compound & system & theory & remark & result \\
\hline
P42/nmc tetragonal HfO$_2$, Mg on 3.12% of cation sites, compensating O vacancies on 1.56% of O sites & in-plane cell vectors of the polar phase's (001) plane scaled by -3% biaxial strain, own orientation of lowest energy, one special quasi-random Hf$_{31}$MgO$_{63}$ cell & r2SCAN+rVV10 & the tetragonal cell is distorted, and is tetragonal only on average & mean Z* of Mg 2.24 e; mean Z* of Hf 5.20 e; mean Z* of O -2.59 e \\
tetragonal (P42/nmc) ZrO2 with Mg on 3.12% of the cation sites and compensating vacancies on 1.56% of the O sites & clamped to the polar phase's (111) plane at 0% biaxial strain, in its own lowest orientation, one quasi-random Zr31MgO63 cell & r2SCAN+rVV10 & - & mean Z* of Mg 2.31 e; mean Z* of Zr 5.41 e; mean Z* of O -2.70 e \\